DFT results

Na2Bi2Te3Se [Imm2] by HSE06@PBE => calculated lowest direct band-gap energy E_dir 0.895 eV